otherwise H-covered Si(001)-2×1, with its top layer of Ge, reaction GeH2C4H9* → GeH3* + CH2C(CH3)2(g) (β-hydride elimination; the group's β H atom goes to the Ge atom that bore the alkyl) at the two atoms of one dimer (Ge-GeH2C4H9 and Ge-H), 2.36 nm² supercell
functional: r²SCAN+rVV10
new H-Ge bond length in the product: 1.53 Å